Computed values

the gas-phase oxidative addition Ru(CH3)Cp(CO) + GeH4 → RuH(GeH3)(CH3)Cp(CO) by ωB97X-D3(BJ) => Ru partial charge in the first reactant (Hirshfeld scheme) 0.32 e, length of the reacting Ge–H bond in the second reactant 1.53 angstrom, Mayer bond order (MBO) of the reactive Ge–H bond in the second reactant 0.96, Ge Hirshfeld charge (reactant 2) 0.24 e